Q: What does ωB97X-D3(BJ) give for the gas-phase ligand exchange TaH3Cp2 + Zn(C2H5)2 → TaH2(C2H5)Cp2 + ZnH(C2H5)?
A: The ΔS‡ at 298 K and 1 bar, singlet, vs. separated reactants is -199.6 J/(mol K) and the ΔZPE‡ (singlet path, relative to separated reactants) is 8.8 kJ mol⁻¹.

Task: estimate the ωB97X-D3(BJ) result for the gas-phase protolysis Pt(MeCp)(CH3)Cl2 + HCl → Pt(MeCp)Cl3 + CH4.
Answer: S(TS) − ΣS(isolated starting reactants) at 298 K and 1 bar for step 1 of 2 on the singlet path -148.9 J/(mol K) and zero-point vibrational energy (ZPVE) of the transition state relative to the separated reactants for singlet step 1 of 2 2.0 kJ mol⁻¹

Task: estimate the ωB97X-D3(BJ) result for the gas-phase ligand exchange IrCl(CO)3 + Si2H6 → IrH(CO)3 + SiH3SiH2Cl.
Answer: S(TS) − ΣS(isolated starting reactants) at 298 K and 1 bar for step 1 of 2 on the singlet path -173.2 J/(mol K) and zero-point vibrational energy (ZPVE) of the transition state relative to the separated reactants for singlet step 1 of 2 5.1 kJ mol⁻¹